Calculated properties

Formula & Symmetry & Case & Method & Computed smallest direct gap [eV] & lab value \\
\hline
PbSi$_2$C$_3$ & P6$_3$mc, #186 & -1.5% biaxial strain in the (11-20) plane & DFT (PBEsol) & 1.263 & - \\
hexagonal diamond elemental silicon & - & +1.2% biaxial strain in the (0001) plane & GW (G₀W₀@LDA) & 1.385 & unstrained Si (Fd-3m): smallest direct gap 3.4 eV (298 K, at Γ) \\
NaLiTaNbO$_6$ & R3, #146 & - & HSE06@PBE & 5.123 & - \\
CdZn$_2$Sc$_2$O$_6$ & R3m, #160 & - & DFT (r2SCAN) & 1.608 & - \\